{"compound": "Ni GB diffusion in fcc Al (along the Σ3(112)[1-10] STGB)", "method": "DFT-r2SCAN", "remark": "this method missed its lab check", "segregation energy from the energetically most favorable site in bulk aluminum (negative if exothermic) [eV]": -0.64}
{"compound": "interfacial diffusion of Cu along the N-terminated Al(111)–TiN(111) coincidence boundary", "system": "13:12 coincidence cell, rotation angle 16.1°, TiN strained by -1.7% and -1.7%", "method": "DFT-r2SCAN", "remark": "this method missed its lab check; an idealized interface; the clean interface may be only metastable", "segregation energy from the energetically most favorable site in bulk aluminum (negative if exothermic) [eV]": -0.25}